Calculated properties

We ran HSE06 ΔSCF on r²SCAN geometries on an I dopant on a Te site in zincblende cadmium(II) telluride (charge +1, atom: Te with 4 Cd at 2.79 to 2.86 Å, 4.7 Å from the defect) (remark: such values missed their lab check, which had only other elements) and found that its core-level Te 3d binding-energy shift (relative to the perfect crystal) is 0.31 eV. We ran r²SCAN with semicore states on an In atom (bonded to 5 O at 2.05 to 2.38 Å) in amorphous In-Zn-O with In:Zn = 5:1 (undefected host, quenched structure no. 7) (remark: such values missed their lab check, which had only other elements; a learned potential made the glass) and found that its quadrupole coupling C_Q of ¹¹⁵In is -224 MHz. When a Mg dopant on an Al site adjacent to an interstitial Cu atom in alpha-aluminum(III) oxide (charge 0, atom: O with 3 Al at 1.84 to 1.95 Å, 1 Cu at 2.08 Å and 1 Mg at 2.09 Å, 2.1 Å from the defect) is calculated with PBEsol ΔSCF on r²SCAN geometries (remark: such values missed their lab check), the core-level O 1s binding-energy shift (relative to the perfect crystal) is -0.26 eV. When AlH_ads → Al_ads + H_ads on the (111) surface of platinum is calculated with harmonic transition-state theory on optB88-vdW//rev-vdW-DF2 (remark: the same calculation in rev-vdW-DF2 missed its lab check on barriers; no saddle, as the path falls straight to the products), the log10 of the forward rate constant in s⁻¹ (200 °C) is 10.3, the log10 of the forward rate constant in s⁻¹ (300 °C) is 10.8, the log10 of the forward rate constant in s⁻¹ (400 °C) is 11.2 and the log10 of the backward rate constant in s⁻¹ (300 °C, per site at unit coverages) is 11.5.